DFT results

[G₀W₀@r2SCAN, before the exciton] Cl1 N1 Na2 O3 in Pnma: one-shot GW bandgap before subtracting the exciton binding energy = 7.84 eV